First-principles data

Q: What does r2SCAN meta-GGA give for RhCu$_{2}$Al$_{3}$ in #164?
A: The phonon resistivity ρ$_{ph}$ perpendicular to c at room temperature is 6.970 uOhm cm, the c-axis electron-phonon resistivity at room temperature is 10.52 uOhm cm, the electron-phonon coupling parameter is 0.244 and the electronic MFP λ$_{e}$ (T = 300 K) is 17.69 nm.

Task: estimate the DFT (PBEsol) result for LaPdGe in P63/mmc (remark: doubtful).
Answer: phonon resistivity ρ$_{ph}$ perpendicular to c at room temperature 87.55 uOhm cm, c-axis electron-phonon resistivity at room temperature 250.2 uOhm cm, electron-phonon coupling parameter 2.193 and electronic MFP λ$_{e}$ (T = 300 K) 1.365 nm